Simulation summary

Q: What does PET-OMat-S (machine-learned potential) give for the neutral iridium vacancy in rhombohedral IrRu (space group R$\bar{3}$m, No. 166) (32-atom supercell, Ru-rich conditions)?
A: The defect formation energy is 2.56 eV.

Task: estimate the PBEsol result for tetragonal CuLaOSb (space group P4/nmm, No. 129).
Answer: density of states within about 0.4 eV of the Fermi energy 0.331 states/eV per atom

Q: What does optB88-vdW give for tantalum replacing molybdenum in triclinic MoS$_6$W$_2$ (space group P1, No. 1) (1 out of 4) (remark: doubtful: it includes the strain energy of another functional's geometry)?
A: The energy of substitution is -0.73 eV.

Task: estimate the PBE result for hexagonal Co$_3$Ge$_2$ (space group P$\bar{6}$m2, No. 187).
Answer: ΔE$_f$ -0.09 eV per atom